At the r2SCAN+rVV10 level, the reaction F* + SiMe3(NMe2) → NMe2* + SiMe3F (SiMe3(NMe2) = (dimethylamino)trimethylsilane) on HfO$_{2}$ (amorphous, 6.7 surface F per nm²) (1.19 nm² cell) (remark: one patch of a glass that a learned potential made; the slab has a lower form) shows a Bader charge of the reacting Hf atom at the transition state of 2.79 e, a Bader charge of the reacting F atom at the transition state of -0.85 e, a Bader charge of the reacting Si atom at the transition state of 2.97 e and a Bader charge of the reacting N atom at the transition state of -1.24 e.